First-principles data

## pyrite-type GeN₂, P = 15 GPa
PBEsol results
remark: without LO-TO splitting
top zone-centre optical mode: 1047 cm-1